Computed values

[r2SCAN+U] iron molybdenum oxide FeMoO₄ (space group I4₁md): cell volume per atom = 10.9 A^3/atom
[r2SCAN+rVV10] scandium magnesium titanium antimonide ScMg₃TiSb₄ (space group P2₁/m): cell volume per atom = 24.4 A^3/atom